Calculations on an O atom (bonded to 1 In, 1 Ga and 1 Zn; 2.53 Å from the defect) at an O vacancy holding two H (charge 0; as two H on metals; the missing O was bonded to 1 In, 1 Ga and 2 Zn; nearest metals Ga at 1.8 Å, Zn at 2.0 Å, In at 2.2 Å, Zn at 2.3 Å and In at 3.6 Å) in a-InGaZnO4 obtained at a quenching rate of 270 K ps⁻¹ with HSE06 on r²SCAN geometries (remark: such values missed their lab check; a learned potential made the glass; the sign means little, as η is near 1) yield an electric quadrupole coupling constant C_Q of the O-17 nucleus of -4.61 MHz.